r2SCAN+rVV10 gives the reaction La-O + HF → La-F + H-O of one molecule with one La-O bond in LaAlO$_3$ glass (at one 2.5 Å bond picked as typical, with the attacked La bonded to 6 O, and the leaving O to 1 Al and 3 La at angles of 94°, 98° and 141° to the bond, in the product) (remark: a learned potential made the glass; other bonds change too; the molecule falls apart with no barrier) a La–O distance for the scissile bond (attacked to departing atom) of 3.67 Å, a distance between the attacked La and the F of the molecule of 2.64 Å, a separation between the incoming molecule's F and the transferred H of 1.59 Å and a distance between the leaving O and the transferred H of 0.97 Å.